Calculated properties

formula; space group; method; mean distance from Ag to its 9 nearest neighbours [Å]
LaAgAu3; Imm2; r²SCAN; 3.015